Calculated properties

HSE06 ΔSCF run on SiO2 on Si(001), Si atom (bonded to 3 O at 1.63 to 1.65 Å and 1 B at 2.02 Å; bonded to the added B; 0.3 Å into the Si from the interface) at a Si dangling bond (backed by three Si, a model of the Pb1 centre) with B in place of the Si (charge -1; spin moment 1 μB; 1.0 Å into the Si from the interface) in a stack (remark: atoms' shifts narrowly missed their lab check; one small model of the interface; the mean of any spin-split line; the frozen core made Si's shifts 12% too large in test molecules) finished: Si 2p core-level shift relative to the same atom in the defect-free structure = -0.93 eV
PBEsol ΔSCF on HSE06 geometries run on SiO₂ film on (112̄0)-oriented 4H-SiC, Si atom (bonded to 3 C at 1.90 to 1.96 Å and 1 Si at 2.52 Å; 2.2 Å from the defect's centre; 0.6 Å into the 4H-SiC from the interface) at an O vacancy with added H (charge -1; 0.8 Å into the amorphous SiO2 from the interface) in a stack (remark: atoms' shifts narrowly missed their lab check; one small model of the interface; its carriers may lie in a trap of the stack's own; the passivant doesn't stay bonded at the defect; the frozen core made Si's shifts 12% too large in test molecules) finished: ΔE_B(Si 2p) relative to the mean E_B inside the 4H-SiC without the defect = -0.51 eV, initial-state (IS) core-level shift ΔE_IS of Si 2p, with the mean binding energy inside defect-free 4H-SiC taken as zero = -0.44 eV, core-hole screening component of the silicon 2p XPS shift from the mean peak position inside the 4H-SiC without the defect = -0.07 eV